We ran HSEsol on triclinic Sn₁₅TcGe₃₁Si₁₆O [P1, No. 1] and found that its density ρ is 5.06 g/cm3 and its E_compound − E_competing phases is 155 meV per atom.
We ran r2SCAN on orthorhombic In₂CuSr₅ [Ima2, No. 46] and found that its density ρ is 4.05 g/cm3, its E_compound − E_competing phases is 38 meV per atom, its atomization energy per atom is 2.52 eV atom⁻¹ and its DOS at the Fermi level is 0.54 per eV per atom.